Crystal	Symmetry	System	Functional	Remark	Result
Cs₂PdAuO₄	Amm2	neutral point defect v_{Pd}, 32-atom supercell, referenced to the pure elements	PBEsol	-	ΔEf 3.44 eV
LaAl	Cmcm	-	PBEsol	-	density of states within about 0.4 eV of the Fermi energy 0.696 states/eV per atom
InB4N4P	R3m	neutral P vacancy, 40-atom cell	WC	-	density of states within about 0.4 eV of the Fermi energy 0.127 states/eV per atom
Ca₂SnO₄	Pbam	point defect Ba_{Ca}, on 1 of 8 sublattice sites	r2SCAN	-	substitution energy E_sub 1.67 eV
Ga₂BAs₃	I4̄m2	neutral point defect v_{Ga}, 54-atom supercell, referenced to the pure elements	PBEsol	doubtful	ΔEf 1.77 eV
Rh₃Ge₂	P3̄m1	point defect Al_{Ge}, on 1 of 12 sublattice sites	N12	doubtful: it includes the strain energy of another functional's geometry	substitution energy E_sub -0.16 eV
CaRh4P3	P4/mmm	neutral P-on-Ca antisite, 32-atom cell	optB88-vdW	-	density of states within about 0.4 eV of the Fermi energy 0.394 states/eV per atom
SrYPt2P2	P-3m1	(11-20) surface, 4.1 Å film	r2SCAN+SOC	-	E_vac − EF 3.65 eV